Calculated properties

Calculations on CdHgTe₂ in R3m (ε = -1.5% along [11̄00], all other strain components zero) with LDA yield a strain energy of 1.649 meV atom⁻¹ and a uniaxial tensile stress (negative in compression) of -1.059 GPa.
With GFN1-xTB (tight binding), we obtain for Ga₅AlP₄As₂ in Cm ((100) in-plane biaxial strain of -4.5%) a strain energy of 31.67 meV atom⁻¹ and a direction-averaged in-plane stress σip (positive for tension) of -5.295 GPa.
Calculations on GeTiO4 in P312 (-0.5% biaxial strain in the (0001) plane) with rigid-ion Morse (force field) (remark: doubtful) yield a strain energy of 0.585 meV atom⁻¹ and a direction-averaged in-plane stress σip (positive for tension) of -0.853 GPa.
Calculations on Mo₆PtAl in Pm3̄ (ε_[001] = -2%, uniaxial) with EAM (force field) yield a strain energy of 6.924 meV atom⁻¹ and a uniaxial tensile stress (negative in compression) of -6.881 GPa.
Calculations on Ga₂NP in P3m1 ((0001) in-plane biaxial strain of -3%) with revPBE (remark: doubtful: it includes the strain energy of another functional's geometry) yield a strain energy of 26.69 meV atom⁻¹.
Calculations on ScGa₃N₄ in Pm3̄m ((110) in-plane biaxial strain of +1%) with rSCAN yield a strain energy of 3.003 meV atom⁻¹ and a direction-averaged in-plane stress σip (positive for tension) of 5.268 GPa.
With Stillinger-Weber (force field), we obtain for HgZnSeTe in R3m (ε_[112̄0] = -1%, uniaxial) a strain energy of 0.494 meV atom⁻¹ and a uniaxial tensile stress (negative in compression) of -0.604 GPa.
With WC, we obtain for α-WO₃ in P4/nmm ((001) in-plane biaxial strain of -0.8%) a strain energy of 2.579 meV atom⁻¹ and a direction-averaged in-plane stress σip (positive for tension) of -3.637 GPa.
With r2SCAN+rVV10, we obtain for Ga₂TeSe in P3̄m1 (ε_[11̄00] = +1.5%, uniaxial) a strain energy of 1.469 meV atom⁻¹ and a uniaxial tensile stress (negative in compression) of 1.189 GPa.
With PBE, we obtain for Ca₆SiGeO₂ in Imm2 (ε = +2.4% along [100], all other strain components zero) a strain energy of 4.266 meV atom⁻¹ and a uniaxial tensile stress (negative in compression) of 2.760 GPa.
With rigid-ion Morse (force field), we obtain for Zn2SnGeO6 in R3 (+1% biaxial strain in the (0001) plane) a strain energy of 2.635 meV atom⁻¹ and a direction-averaged in-plane stress σip (positive for tension) of 4.002 GPa.
Calculations on CaMg₂Sb₂ in P3̄m1 ((101̄0) in-plane biaxial strain of -1.2%) with PBE yield a strain energy of 2.129 meV atom⁻¹ and a direction-averaged in-plane stress σip (positive for tension) of -0.982 GPa.
With PET-OMat-S (machine-learned potential), we obtain for MgZnSeTe in Pmm2 ((001) in-plane biaxial strain of +1.5%) a strain energy of 2.054 meV atom⁻¹ and a direction-averaged in-plane stress σip (positive for tension) of 0.756 GPa.
With PET-OMat-S (machine-learned potential), we obtain for ZrTiO4 in C2/m (+1.5% biaxial strain in the (010) plane) a strain energy of 5.404 meV atom⁻¹ and a direction-averaged in-plane stress σip (positive for tension) of 4.117 GPa.
With PBEsol, we obtain for Al₂PBi in P3m1 ((112̄0) in-plane biaxial strain of +2.4%) a strain energy of 10.07 meV atom⁻¹ and a direction-averaged in-plane stress σip (positive for tension) of 2.596 GPa.
Calculations on a 2D form of BiSbSeTe₂ (biaxially strained in plane by +0.5%) with PET-OMat-S (machine-learned potential) yield a strain energy of 0.331 meV atom⁻¹ and a mean in-plane stress (σxx + σyy)/2 (negative in compression) of 0.327 N/m.
With WC, we obtain for Li₈PbO₆ in R3̄ (ε_[0001] = -0.8%, uniaxial) a strain energy of 0.281 meV atom⁻¹ and a uniaxial tensile stress (negative in compression) of -1.131 GPa.
Calculations on Al₃NSb₂ in P3m1 ((0001) in-plane biaxial strain of -2.4%) with PBEsol+D3(BJ) (remark: doubtful: it includes the strain energy of another functional's geometry) yield a strain energy of -11.24 meV atom⁻¹.
With PBEsol, we obtain for AuCu3Sn4 in P2/m (+1.5% biaxial strain in the (001) plane) (remark: doubtful) a strain energy of 2.590 meV atom⁻¹.
With PET-MAD-S 1.6 (machine-learned potential), we obtain for ZrWMo₂N₄ in P2/m (ε_[010] = +1.5%, uniaxial) a strain energy of 2.300 meV atom⁻¹ and a uniaxial tensile stress (negative in compression) of 4.777 GPa.
Calculations on InGaSSe in P3̄m1 (+3.6% (0001) biaxial strain, out-of-plane dimension fixed) with PBE+D3(BJ) yield a strain energy of 18.45 meV atom⁻¹ and a direction-averaged in-plane stress σip (positive for tension) of 3.094 GPa.
With PET-OMat-S (machine-learned potential), we obtain for La₄FeCuO₈ in Cmmm ((010) in-plane biaxial strain of -0.8%) a strain energy of 1.618 meV atom⁻¹ and a direction-averaged in-plane stress σip (positive for tension) of -2.178 GPa.
Calculations on Sr₂AlNbO₆ in P4/mmm (ε_[100] = +1.5%, uniaxial) with PET-OMAD-S (machine-learned potential) yield a strain energy of 2.418 meV atom⁻¹ and a uniaxial tensile stress (negative in compression) of 4.243 GPa.
Calculations on Ta₂NbMoCo₈ in P3m1 (ε_[0001] = -0.8%, uniaxial) with PET-OMat-S (machine-learned potential) yield a strain energy of 0.669 meV atom⁻¹ and a uniaxial tensile stress (negative in compression) of -2.201 GPa.